Calculated properties

SiSe [Cmc21] by Boltzmann equation in r2SCAN+rVV10 -> r2SCAN BTE mode-averaged phonon linewidth normalized by frequency at 300 K 1.37 %
Sc2TiO5 (scandium titanium oxide) [Pnma, #62], temperature: 300, grain: 20 by Boltzmann equation in r2SCAN -> r2SCAN BTE mode-averaged phonon linewidth normalized by frequency at 300 K 14.70 %
natisite-type Na2TiGeO5 by Boltzmann equation in r2SCAN -> r2SCAN BTE mode-averaged phonon linewidth normalized by frequency at 300 K 12.41 %
Bi3ScO6 (bismuth scandium oxide) [R-3, #148] by Boltzmann equation in r2SCAN+rVV10 -> r2SCAN BTE mode-averaged phonon linewidth normalized by frequency at 300 K 12.12 %
Ca5ZnO6 (calcium zinc oxide) [C2/m, #12] by Boltzmann equation in r2SCAN -> r2SCAN BTE mode-averaged phonon linewidth normalized by frequency at 300 K 22.36 %
CsNO3 [Pmmn, #59] by Boltzmann equation in r2SCAN+rVV10 -> r2SCAN BTE mode-averaged phonon linewidth normalized by frequency at 300 K 34.41 %
InGeTe [R-3m, #166] by Boltzmann equation in r2SCAN+rVV10 -> r2SCAN BTE mode-averaged phonon linewidth normalized by frequency at 300 K 0.56 %
Sc2CS [P63/mmc, #194], temperature: 300 by Boltzmann equation in r2SCAN -> r2SCAN BTE mode-averaged phonon linewidth normalized by frequency at 300 K 1.13 %, off-diagonal share of the lattice thermal conductivity at 300 K from r2SCAN Boltzmann transport 1.34 %
Rb2CrO4 (rubidium chromium oxide) [Pnma, #62] by Boltzmann equation in r2SCAN -> r2SCAN BTE mode-averaged phonon linewidth normalized by frequency at 300 K 20.34 %
ordered SiTe0.875S0.125 [R3m, #160] by Boltzmann equation in r2SCAN+rVV10 -> r2SCAN BTE mode-averaged phonon linewidth normalized by frequency at 300 K 2.45 %
ordered Hg0.8Zn0.2Se [R3m, #160] by Boltzmann equation in r2SCAN -> r2SCAN BTE mode-averaged phonon linewidth normalized by frequency at 300 K 14.20 %
Cu6ZnFe2Sn3S12 [I-4] by Boltzmann equation in r2SCAN -> r2SCAN BTE mode-averaged phonon linewidth normalized by frequency at 300 K 2.57 %